fluorine-passivated Si(100)-2×1 surface with one fluorine atom on each dimer atom, etch step (*Si)2(*SiF)SiF + HF(g) → (*Si)(*SiF)SiF2 + *SiH (HF breaking the Si-Si back bond; biaxially strained by +2%), simulation box with 1.23 nm² in-plane area
functional: rev-vdW-DF2//r2SCAN+rVV10
remark: not checked against measurements
adsorption energy before reaction (negative if bound): -0.37 eV
reaction energy (from the separated reactants to the product): -0.74 eV

Cl/Ge(111), reaction SiH2(g) + Cl* → SiH2Cl* (insertion in a surface bond) at a surface Ge atom, slab model with a 1.25 nm² lateral cell
functional: RPBE//r2SCAN+rVV10
remark: not checked against measurements; a structure isn't fully relaxed
adsorption energy before reaction (negative if bound): -0.03 eV